Simulation summary

Formula & Case & Method & Remark & Length of the shortest cell axis [Å] & Second-longest unit-cell edge [Å] & Largest lattice constant [Å] & Cell volume divided by the number of formula units [Å^3] & Largest atomic shift from an ideal position [Å] \\
\hline
brookite TiO2 with 2 Dy substituting for Ti and 1 O vacancy per 16 formula units & lowest-energy configuration found, zero stress, space group P1 & r²SCAN+rVV10 & not checked against measurements; the brookite cell is partly reconstructed; the brookite cell's phonons weren't tested & 5.220 & 5.533 & 9.506 & 34.29 & 0.65 \\
anatase TiO2:Ba (1 Ba replacing Ti, 1 O vacancy, 16-formula-unit cell) & lowest-energy configuration found, zero stress, space group P1 & r²SCAN+rVV10 & not checked against measurements; the anatase cell is partly reconstructed & 3.775 & 3.815 & 9.677 & 34.82 & 1.31 \\
Ti-site co-substituted α-PbO2-type TiO2 (2 Al + 2 Sb, 8-f.u. cell) & most stable ordering identified (C2/c), optimized at zero stress & r²SCAN+rVV10 & not checked against measurements; the α-PbO2-type cell's phonons weren't tested & 4.492 & 4.918 & 5.475 & 30.24 & 0.13 \\
4H polytype of BaTiO3 & fully relaxed, space group P21 & r²SCAN+rVV10 & not checked against measurements; the 4H hexagonal cell's phonons weren't tested & 5.738 & 5.760 & 9.454 & 67.60 & 0.13 \\
4H hexagonal CdZrO3 & stress-free, space group P1 & r²SCAN+rVV10 & not checked against measurements; the 4H hexagonal cell's phonons weren't tested & 5.624 & 5.635 & 10.187 & 70.22 & 3.44 \\
LaInO3 crystallizing in the ilmenite structure type & unstressed R-3 structure & r²SCAN+rVV10 & not checked against measurements; the ilmenite-type cell's phonons weren't tested & 5.810 & 5.810 & 15.290 & 74.49 & 0.12 \\
La-doped anatase TiO2 with 2 La on the Ti sublattice and 2 Li at interstitial sites per 8 f.u. & most stable ordering identified (P-1), optimized at zero stress & r²SCAN+rVV10 & not checked against measurements; the anatase cell is partly reconstructed & 3.759 & 3.845 & 11.201 & 39.60 & 1.27 \\
brookite TiO2 with 2 Pb for Ti and 2 O vacancies in 8 formula units & lowest-energy configuration found, zero stress, space group P21 & r²SCAN+rVV10 & not checked against measurements; the brookite cell is probably only metastable; the brookite cell is partly reconstructed; the brookite cell's phonons weren't tested & 5.226 & 5.431 & 10.038 & 35.61 & 0.99 \\
brookite TiO2 with 1 Ge for Ti in 16 formula units & stress-free, space group P1 & r²SCAN+rVV10 & not checked against measurements; the brookite cell's phonons weren't tested & 5.121 & 5.427 & 9.143 & 31.76 & 0.08 \\
anatase TiO2 with 1 In for Ti and 1 interstitial H in 8 formula units & lowest arrangement found, stress-free, space group Cm & r²SCAN+rVV10 & not checked against measurements & 3.778 & 3.836 & 9.764 & 35.38 & 0.47 \\
brookite TiO2 with 2 Ga for Ti and 1 O vacancy in 8 formula units & lowest arrangement found, stress-free, space group P1 & r²SCAN+rVV10 & not checked against measurements; the brookite cell's phonons weren't tested & 5.154 & 5.496 & 9.241 & 32.69 & 1.89 \\
α-PbO2-type TiO2 with 2 La for Ti and 1 W for Ti in 8 formula units & lowest arrangement found, stress-free, space group C2 & r²SCAN+rVV10 & not checked against measurements; the α-PbO2-type cell is partly reconstructed; the α-PbO2-type cell's phonons weren't tested & 4.718 & 5.209 & 5.733 & 35.15 & 0.67 \\